First-principles data

B₂Ba₂ClLuO₆ (P2₁/m); r2SCAN meta-GGA; abs(C_Q) for Cl: 2.57 MHz; position of the highest-frequency peak in the chlorine NQR spectrum: 1.41 MHz
BaSr2BiO6 (P21/c); r2SCAN meta-GGA; abs(C_Q) for Sr: 47.5 MHz; position of the highest-frequency peak in the strontium NQR spectrum: 7.32 MHz; main component V_zz of the EFG tensor at Bi: -15.4 ×10²¹ V/m²; (V_xx − V_yy)/V_zz at the Bi site: 0.96; abs(C_Q) for Bi: 157 MHz; position of the highest-frequency peak in the bismuth NQR spectrum: 24.1 MHz
FeGa₂SrZn (P4/mmm); r2SCAN meta-GGA; abs(C_Q) for Ga: 65.7 MHz; position of the highest-frequency peak in the gallium NQR spectrum: 33.2 MHz
KPoRbSe₄ (Cm); r2SCAN+rVV10; abs(C_Q) for K: 1.23 MHz; position of the highest-frequency peak in the potassium NQR spectrum: 0.663 MHz; main component V_zz of the EFG tensor at Po: -241 ×10²¹ V/m²; (V_xx − V_yy)/V_zz at the Po site: 0.03